formula  theory  remark  φBn [eV]  φBp [eV]
Ag (111) [Fm-3m]/K2Pt (111) [Fm-3m]  r2SCAN+rVV10 with HSE06 band edges  this method failed a lab check: a barrier's change between two metals on one substrate  0.116  1.71